First-principles data

According to PBEsol, Ti3Co2Ni [C2/c] has a calculated band gap of 0.00 eV.
At the rev-vdW-DF2 level, a (10-10) film of AuPd2InSn2 (about 12 Å thick (on the ordered crystal's own axes), with Bi for the outermost Sn) shows a calculated band gap of 0.00 eV.